First-principles data

According to HSE06, a (100)-oriented Au5Hf surface (Cmmm) (13.0 Å thick layer) has a theoretical energy band gap of 0.00 eV.
According to HISS+SOC, AlGa2Sb3 (P6_3mc) has a theoretical min. direct gap of 0.926 eV.
At the HSE06 level, a (110)-oriented ordered RuGe0.25Si0.75 surface (P4/mmm) (6.2 Å thick layer) shows a theoretical energy band gap of 0.00 eV.
At the PBEsol level, a tungsten-for-germanium substitution (W_Ge) in cristobalite-type GeO2 (P4_12_12) (site fraction 1/8) (remark: doubtful: the moment doesn't fit the electron count, so bands are partly filled on this k-mesh) shows a theoretical largest energy gap near the Fermi level of 3.182 eV and a theoretical energy gap between occupied and unoccupied states of 0.000 eV. As measured, undoped GeO2 (rutile, P42/mnm) has a band gap of 4.68 eV.